Within r2SCAN+rVV10, C4H4CdCl2N6 in C2/c is found to have an effective hole mass parallel to b of 2.2 m0 and a m*_h,∥c of 3.4 m0. Within r2SCAN+rVV10, ScCl3·6H2O in P21/c is found to have an effective hole mass parallel to b of 5.7 m0, a hole effective mass at 2° from the a axis of 7.0 m0 and a hole effective mass at 2° from the c* axis of 23 m0. Within r2SCAN, P14SrZn in Pnma is found to have an effective hole mass parallel to b of 1.4 m0, a m*_h,∥c of 2.5 m0 and a m_h* (∥ a) of 3.5 m0. Within r2SCAN, B2GdNa3O6 in P21/c is found to have a hole effective mass at 11° from the a axis of 1.5 m0, an effective hole mass parallel to b of 14 m0 and a hole effective mass at 11° from the c* axis of 17 m0.